First-principles data

Crystal	Symmetry	Functional	Calculated band gap [eV]	experimental value
carbon	Fd$\bar{3}$m, #227	r²SCAN+D3	4.4	band gap 5.5 eV (diamond, bulk)